Computed values

Within r2SCAN+rVV10, La4GaNTe (Cmcm, no. 63) is found to have a PDOS(EF) of lanthanum 5d orbitals per eV per atom of La of 0.85, a PDOS(EF) of lanthanum 4f orbitals per eV per atom of La of 0.12, a PDOS(EF) of gallium 4s orbitals per eV per atom of Ga of 0.021, a PDOS(EF) of gallium 4p orbitals per eV per atom of Ga of 0.53, a PDOS(EF) of nitrogen 2p orbitals per eV per atom of N of 0.090 and a PDOS(EF) of tellurium 5s orbitals per eV per atom of Te of 0.008. CoNiZnGe (F-43m, no. 216) was studied in r2SCAN, where its PDOS(EF) of cobalt 3d orbitals per eV per atom of Co equals 0.39, its PDOS(EF) of nickel 3d orbitals per eV per atom of Ni equals 0.22, its PDOS(EF) of zinc 3d orbitals per eV per atom of Zn equals 0.012, its PDOS(EF) of germanium 4s orbitals per eV per atom of Ge equals 0.040 and its PDOS(EF) of germanium 4p orbitals per eV per atom of Ge equals 0.21. PaVCo2H6 (R-3m) was studied in r2SCAN, where its PDOS(EF) of protactinium 6d orbitals per eV per atom of Pa equals 0.12, its PDOS(EF) of protactinium 5f orbitals per eV per atom of Pa equals 1.01, its PDOS(EF) of vanadium 3d orbitals per eV per atom of V equals 0.53, its PDOS(EF) of cobalt 3d orbitals per eV per atom of Co equals 0.15 and its PDOS(EF) of hydrogen 1s orbitals per eV per atom of H equals 0.008. Li4NiCuGa2 (P-4m2, no. 115) was studied in r2SCAN, where its PDOS(EF) of nickel 3d orbitals per eV per atom of Ni equals 0.69, its PDOS(EF) of copper 3d orbitals per eV per atom of Cu equals 0.11, its PDOS(EF) of gallium 4s orbitals per eV per atom of Ga equals 0.053 and its PDOS(EF) of gallium 4p orbitals per eV per atom of Ga equals 0.72.